{"formula": "Pd8Si2P", "sg": "P-1", "case": "neutral Pd-on-Si antisite, 33-atom cell", "xc": "PBEsol", "mean density of states in a window of roughly ±0.4 eV centred on EF [states/eV per atom]": 0.435}
{"formula": "magnesium platinum antimonide (Mg₂Pt₉Sb)", "sg": "P4/mmm", "xc": "r2SCAN+SOC", "mean density of states in a window of roughly ±0.4 eV centred on EF [states/eV per atom]": 0.589}
{"formula": "MgSc2Al9", "sg": "P4/mmm", "xc": "r2SCAN+SOC", "mean density of states in a window of roughly ±0.4 eV centred on EF [states/eV per atom]": 0.350}
{"formula": "indium tin selenide (In₅SnSe₆)", "sg": "Cm", "case": "middle pair", "xc": "r2SCAN", "mean density of states in a window of roughly ±0.4 eV centred on EF [states/eV per atom]": 0.079}
{"formula": "Au3Ag2In3", "sg": "C2/m", "xc": "MS-B86bl", "mean density of states in a window of roughly ±0.4 eV centred on EF [states/eV per atom]": 0.298}
{"formula": "CaMg₁₄Hf intermetallic", "sg": "P4/mmm", "xc": "LAK", "mean density of states in a window of roughly ±0.4 eV centred on EF [states/eV per atom]": 0.504}
{"formula": "tungsten vanadium tin sulfide (W₂VSnS₈)", "sg": "Imm2", "case": "neutral vanadium-on-tungsten antisite defect, 24-atom cell", "xc": "r2SCAN", "mean density of states in a window of roughly ±0.4 eV centred on EF [states/eV per atom]": 0.318, "spin polarisation in the vicinity of the Fermi level [%]": 23.77, "net spin magnetisation per cell [μ_B]": 2.448, "largest local magnetic moment (spin contribution) [μ_B]": 1.221}
{"formula": "barium gallium aluminum silicide (Ba₂GaAl₄Si₃)", "sg": "P-4m2", "case": "neutral aluminum-site vacancy (VAl) (site 3 of 3), 40-atom cell", "xc": "LDA", "mean density of states in a window of roughly ±0.4 eV centred on EF [states/eV per atom]": 0.312}
{"formula": "Sc₆Ru₅Co intermetallic", "sg": "Immm", "xc": "PBEsol", "mean density of states in a window of roughly ±0.4 eV centred on EF [states/eV per atom]": 0.906, "G_Hill [GPa]": 59.55, "Young's modulus (Voigt–Reuss–Hill average) [GPa]": 158.0, "Hill-averaged Poisson ratio": 0.327, "polycrystalline longitudinal sound velocity [km/s]": 5.602, "transverse elastic wave velocity in the polycrystal [km/s]": 2.843}
{"formula": "silver indium sulfide", "sg": "Pmn2₁", "case": "arsenic at the sulfur position (AsS) (next to 1 Ag and 3 In), 1 in 16", "xc": "PBEsol", "mean density of states in a window of roughly ±0.4 eV centred on EF [states/eV per atom]": 0.159}
{"formula": "zirconium silicide (Zr₁₀Si₇)", "sg": "P-31m", "xc": "r2SCAN", "mean density of states in a window of roughly ±0.4 eV centred on EF [states/eV per atom]": 0.566}
{"formula": "La₅GdPtMg₂ intermetallic", "sg": "Amm2", "xc": "r2SCAN+SOC", "mean density of states in a window of roughly ±0.4 eV centred on EF [states/eV per atom]": 1.006, "largest local magnetic moment (spin contribution) [μ_B]": 7.126, "maximum on-site orbital magnetic moment (absolute value) [μ_B]": 0.032}